Calculated properties

According to LDA, CdHg2Zn2S5 in #160 (remark: doubtful: it includes the strain energy of another functional's geometry) has a formation energy of -0.5 eV per atom.

At the HSE06 level, TaCo in P4/mmm (remark: doubtful: a missing or small moment may come from starting with too little spin, or none) shows a formation energy of 0.2 eV per atom.

In experiments on ZrSi2 (C49, Cmcm), the formation enthalpy is -159 kJ/mol (298 K). At the MS0 level, ZrSi2 in #181 shows a formation energy of -0.3 eV per atom.

According to r²SCAN+rVV10, Hf3IrPdIn3 in P-6 (remark: doubtful: it includes the strain energy of another functional's geometry) has a formation energy of -0.6 eV per atom.